DFT results

At the GFN1-xTB (tight binding) level, alpha-N4Si3 (-2.4% biaxial strain parallel to (10-10)) shows an energy relative to the unstrained cell of 14.61 meV/atom and a mean in-plane stress, positive in tension of -8.709 GPa. According to GGA-PBEsol, KLaO6Ti2 (I-42m) (uniaxially strained by +1% along [001]) has an energy relative to the unstrained cell of 0.866 meV/atom and a uniaxial stress, positive in tension of 2.490 GPa. According to GGA-PBE, WMo2Si6 (C222) (+1.5% biaxial strain in the (010) plane) has an energy relative to the unstrained cell of 9.005 meV/atom and a mean in-plane stress, positive in tension of 6.942 GPa. According to GGA-PBEsol, HfSi4Ti3 (Pmmm) (+1% biaxial strain parallel to (010)) (remark: doubtful) has an energy relative to the unstrained cell of 2.051 meV/atom. According to rigid-ion Morse (force field), GeO8Sn3 (C2/m) (uniaxially strained by -2.4% along [010]) has an energy relative to the unstrained cell of 7.992 meV/atom and a uniaxial stress, positive in tension of -9.573 GPa. At the GGA-PBE level, AgCuO (Cmme) (uniaxially strained by +3.6% along [001]) shows an energy relative to the unstrained cell of 0.175 meV/atom. At the GGA-PBE level, Au3RbSe2 (P-3m1) (uniaxially strained by +0.75% along [0001]) shows an energy relative to the unstrained cell of 0.014 meV/atom and a uniaxial stress, positive in tension of 0.039 GPa. According to MACE-MPA-0 (machine-learned potential), La2Ni2In (P4/mbm) (+2.25% shear strain between [100] and [001]) has an energy relative to the unstrained cell of 1.244 meV/atom and a shear stress of 0.778 GPa. At the GFN1-xTB (tight binding) level, Ge3SiSn4 (P3m1) (+1.2% [0001]/[11-20] shear strain) shows an energy relative to the unstrained cell of 0.247 meV/atom and a shear stress of 0.225 GPa. At the WC level, GeSi (Pmma) (+2.4% biaxial strain parallel to (100)) shows an energy relative to the unstrained cell of 13.71 meV/atom and a mean in-plane stress, positive in tension of 4.051 GPa. At the PET-OMAD-S (machine-learned potential) level, wurtzite BN (-2.4% strain along [11-20], no Poisson relaxation) shows an energy relative to the unstrained cell of 9.561 meV/atom and a uniaxial stress, positive in tension of -22.23 GPa. At the rigid-ion Morse (force field) level, MgZnO2 (R-3m) (+2% biaxial strain in the (0001) plane, other dimensions held) shows an energy relative to the unstrained cell of 9.475 meV/atom and a mean in-plane stress, positive in tension of 7.779 GPa. According to SCAN, CuAu-ordered GaInSb2 (uniaxially strained by -1% along [110]) has an energy relative to the unstrained cell of 0.425 meV/atom and a uniaxial stress, positive in tension of -0.487 GPa. At the SevenNet-0 (machine-learned potential) level, Al3As2In3Sb4 (Cm) (uniaxially strained by +2.25% along [001]) shows an energy relative to the unstrained cell of 2.090 meV/atom and a uniaxial stress, positive in tension of 0.955 GPa. According to rigid-ion Morse (force field), Li8O6Si (P63cm) (+4.5% [11-20]/[1-100] shear strain) has an energy relative to the unstrained cell of 2.362 meV/atom and a shear stress of 1.816 GPa. According to SevenNet-0+D3(BJ) (machine-learned potential), O8Ti3Zr (Cm) (+1.5% biaxial strain parallel to (010)) has an energy relative to the unstrained cell of 4.188 meV/atom and a mean in-plane stress, positive in tension of 3.478 GPa.